DFT results

With rMGGAC, we obtain for Ga4AlN2P3 (R3m) a mean density of states in a window of roughly ±0.2 eV centred on EF of 0.024 states/eV per atom.
With rev-vdW-DF2, we obtain for Pt4Pd3Si (#139) ([110]–[001] shear strain: +3.38%) a mean density of states in a window of roughly ±0.2 eV centred on EF of 1.003 states/eV per atom.
With DFT-PBEsol, we obtain for C11b Cr2Al (I4/mmm) (-2% uniaxial strain along [100]) a mean density of states in a window of roughly ±0.2 eV centred on EF of 0.864 states/eV per atom, a mean magnitude of the group velocity on the Fermi surface of 2.709 10⁵ m/s, a strain energy Es of 4.682 meV per atom and a uniaxial tensile stress (negative in compression) of -6.289 GPa.
With DFT (LDA), we obtain for Rh2CuGe (#123) a mean density of states in a window of roughly ±0.2 eV centred on EF of 0.679 states/eV per atom and a mean magnitude of the group velocity on the Fermi surface of 2.745 10⁵ m/s.
With hybrid DFT (HSE06), we obtain for NbCu3 (#139) a mean density of states in a window of roughly ±0.2 eV centred on EF of 0.240 states/eV per atom and a mean magnitude of the group velocity on the Fermi surface of 5.788 10⁵ m/s.
With r2SCAN-L, we obtain for LuPtGe3 (#107) a mean density of states in a window of roughly ±0.2 eV centred on EF of 0.295 states/eV per atom.
Calculations on Pb3Si2 (#166) with r2SCAN+SOC yield a mean density of states in a window of roughly ±0.2 eV centred on EF of 0.141 states/eV per atom.
Calculations on LaYGa2 (P4/mmm) with DFT-PBEsol yield a mean density of states in a window of roughly ±0.2 eV centred on EF of 0.534 states/eV per atom, a mean magnitude of the group velocity on the Fermi surface of 4.022 10⁵ m/s, a G_Hill of 33.66 GPa, a Young's modulus E in the Hill approximation of 86.16 GPa, an elastic constant C11 of 87.40 GPa and an elastic constant C12 of 53.72 GPa.
Calculations on Ni2Co3Pd (#187) ((11-20) in-plane biaxial strain of -0.5%) with optB88-vdW yield a mean density of states in a window of roughly ±0.2 eV centred on EF of 1.104 states/eV per atom, a spin polarisation near the Fermi level of -71.37 % and a largest local magnetic moment (spin contribution) of 1.749 Bohr magnetons.
Calculations on Mn2CoGe (F-43m) with HISS (remark: doubtful: the run may have ended in a false, metastable or unconverged electronic or spin state) yield a mean density of states in a window of roughly ±0.2 eV centred on EF of 0.284 states/eV per atom, a spin polarisation near the Fermi level of -13.63 % and a largest local magnetic moment (spin contribution) of 4.048 Bohr magnetons.
With HISS, we obtain for ZnPt2Ga (#139) a mean density of states in a window of roughly ±0.2 eV centred on EF of 0.162 states/eV per atom and a mean magnitude of the group velocity on the Fermi surface of 14.12 10⁵ m/s.
Calculations on V5Zn (#65) with r2SCAN+SOC yield a mean density of states in a window of roughly ±0.2 eV centred on EF of 1.011 states/eV per atom.
With DFT-PBEsol, we obtain for Ga5N2PAs2 (#160) a mean density of states in a window of roughly ±0.2 eV centred on EF of 0.083 states/eV per atom.
Calculations on YMo2B6 (#191) with OFR2 yield a mean density of states in a window of roughly ±0.2 eV centred on EF of 0.475 states/eV per atom.
With DFT (r2SCAN), we obtain for TiCoSi (P-62m) (+2.4% uniaxial strain along [11-20], other dimensions held) a mean density of states in a window of roughly ±0.2 eV centred on EF of 0.693 states/eV per atom, a strain energy Es of 7.559 meV per atom and a uniaxial tensile stress (negative in compression) of 7.567 GPa.
With DFT (r2SCAN), we obtain for RuPtO4 (Cmmm) (at 4 GPa) a mean density of states in a window of roughly ±0.2 eV centred on EF of 0.573 states/eV per atom.